Computed values

Formula	Space group	Case	Method	Result
Cs3MnI5	I4/mcm	-	PBEsol+DMFT	largest lasting magnetic moment of any d shell in the paramagnetic regime 4.846 Bohr magnetons; largest equal-time local magnetic moment of any d shell 4.861 Bohr magnetons
Ti2CrCo	Fm-3m	-	PBEsol+DMFT	largest lasting magnetic moment of any d shell in the paramagnetic regime 0.651 Bohr magnetons; largest equal-time local magnetic moment of any d shell 2.006 Bohr magnetons
NbCo2	Fd-3m	Sc substituting for Nb, 1 in 8	PBEsol+DMFT	largest lasting magnetic moment of any d shell in the paramagnetic regime 0.253 Bohr magnetons; largest equal-time local magnetic moment of any d shell 1.758 Bohr magnetons
Co3Ga	-	slab model of the (100) surface, thickness ≈ 7 Å, Al substituted for the outermost Ga	PBEsol+DMFT	largest lasting magnetic moment of any d shell in the paramagnetic regime 1.401 Bohr magnetons; largest equal-time local magnetic moment of any d shell 1.789 Bohr magnetons; effective mass enhancement 3.076
Y2CoAl	P4/mmm	Zn_Al, site fraction 1/8	PBEsol+DMFT	largest lasting magnetic moment of any d shell in the paramagnetic regime 0.742 Bohr magnetons; largest equal-time local magnetic moment of any d shell 1.583 Bohr magnetons
TiMn2Al	Fm-3m	-	PBEsol+DMFT	largest lasting magnetic moment of any d shell in the paramagnetic regime 1.591 Bohr magnetons; largest equal-time local magnetic moment of any d shell 2.460 Bohr magnetons
InAuNiSn	P3m1	-	PBEsol+DMFT	largest lasting magnetic moment of any d shell in the paramagnetic regime 0.067 Bohr magnetons; largest equal-time local magnetic moment of any d shell 0.965 Bohr magnetons
AgRhF4	C2/c	-	PBEsol+DMFT	largest lasting magnetic moment of any d shell in the paramagnetic regime 0.043 Bohr magnetons; largest equal-time local magnetic moment of any d shell 0.810 Bohr magnetons
Mn2CoB2	Cmmm	Ni_Mn, 25% Ni doping	PBEsol+DMFT	largest lasting magnetic moment of any d shell in the paramagnetic regime 1.499 Bohr magnetons; largest equal-time local magnetic moment of any d shell 2.335 Bohr magnetons
WRh (110)	P4/mmm	9.7 Å thick film	PBEsol+DMFT	largest lasting magnetic moment of any d shell in the paramagnetic regime 0.080 Bohr magnetons; largest equal-time local magnetic moment of any d shell 1.278 Bohr magnetons; effective mass enhancement 1.056
Fe4Co5 (100)	I4/mmm	8.4 Å thick film	PBEsol+DMFT	largest lasting magnetic moment of any d shell in the paramagnetic regime 2.794 Bohr magnetons; largest equal-time local magnetic moment of any d shell 2.928 Bohr magnetons
rock-salt hafnium(IV) carbide	Fm-3m	Pd_Hf, 25% Pd doping	PBEsol+DMFT	largest lasting magnetic moment of any d shell in the paramagnetic regime 0.042 Bohr magnetons; largest equal-time local magnetic moment of any d shell 0.981 Bohr magnetons